DFT results

Sn2Sb2Te4S in #164 | the study of doping limits (r²SCAN+rVV10, against HSE06's band edges) | n-type dopability limit below the conduction-band minimum (CBM) 0.42 eV | VBM-referenced Fermi energy at the hole-doping limit -0.34 eV | min(n-type doping limit below CBM, p-type doping limit above VBM) -0.34 eV
MgBeSe2 in #122, (103) surface | r²SCAN+rVV10 | surface energy per unit area 0.78 J/m^2
Ti3N2 in R-3c | r²SCAN+rVV10 | bulk modulus B 245 GPa
Ta2Al3 in C2/m, (001) surface | r²SCAN | surface energy per unit area 1.87 J/m^2
Ti6TaRe2 in #139 | r²SCAN | E_f -0.16 eV per atom
Ti5Rh6In in #10 | r²SCAN+rVV10 | bulk modulus B 203 GPa
ZrCuSn in #62, (010) surface | r²SCAN (remark: on (010), next to Cu and Zr) | DFT-r2SCAN energy of side-by-side H2 dissociation products -2.34 eV
Zn4Ti5SnO16 in #8 | r²SCANh | computed minimum vertical gap between the valence and conduction bands 3.77 eV | bandgap calculated with spin–orbit coupling (SOC) 3.72 eV | ρ_calc 5.07 g/cc | ΔE vs. competing phases 69 meV atom⁻¹
Mg3V2O8 in Cmce | r²SCAN+rVV10 | electron polaron level depth (E_CBM − ε_pol) 1.70 eV | self-trapping energy E_ST for electrons 0.77 eV | energy level below the CBM of an electron self-trapped on V 1.70 eV
Ba2CuScO4 in P4/mmm | r²SCAN+U | bulk modulus B 97 GPa
ThONH in #11 | HSE06 | computed band gap 4.22 eV
ordered Zr0.2Ti0.8Be in #123 | r²SCAN | ρ_calc 4.13 g/cc | ΔE vs. competing phases 44 meV atom⁻¹ | energy of cohesion 4.49 eV per atom | D(E_F) 0.21 per eV per atom
BaAu4Zn6 in P-6m2 | RPBE (remark: −1.33 eV on another face) | OH adsorption energy (RPBE) -0.72 eV
Ruddlesden-Popper Ca3Ti2O7 | HSE06 | formation energy of the most stable exchange antisite pair 2.34 eV
ordered Ga0.5Al0.5N in #33, (120) surface | r²SCAN | ionization potential 5.82 eV
Sr24Ca7PdO32 in #160 | r²SCAN | ρ_calc 4.76 g/cc | ΔE vs. competing phases 63 meV atom⁻¹ | energy of cohesion 5.29 eV per atom
SrY in P-3m1 | r²SCAN | modulus of elasticity in shear 13 GPa | Young's modulus E 32 GPa
ZrNb3C in #62 | r²SCAN | volume 16.2 A^3/atom
YPd2P2 in #139 | r²SCAN | computed band gap 0.00 eV
Cs2WF7 in #62 | r²SCAN+U | E_f -3.02 eV per atom
Zr3Ni4Ge4 in #71 | r²SCAN | ρ_calc 8.06 g/cc | ΔE vs. competing phases -11 meV atom⁻¹ | energy of cohesion 5.41 eV per atom | D(E_F) 0.28 per eV per atom
Ag18CoN6Se5O18 in #143 | r²SCAN | ρ_calc 6.56 g/cc | ΔE vs. competing phases 369 meV atom⁻¹ | energy of cohesion 3.18 eV per atom
Zr3SnO8 in #2, (-112) surface | r²SCAN | surface energy per unit area 1.21 J/m^2
Li2Cd2W2O9 in #165 | HSEsol | computed band gap 3.87 eV